Calculated properties

Formula, Symmetry, Theory, Computed energy gap [eV]
CaMgCl4, P2/m, PBE+D3(BJ), 4.96